DFT results

Hg₃CdSe₄ (R3m, No. 160) by Stillinger-Weber (force field) -> average volume per atom 28 Å3/atom